Calculated properties

With PBEsol, we obtain for orthorhombic TeO2 [Fdd2, #43] (pressure: 5 GPa) (remark: doubtful: it relaxed to a cell whose proportions differ from the given one's by over 8%) a lowest Γ-point phonon frequency excluding acoustic modes (imaginary reported as negative) of 143.1 cm^-1.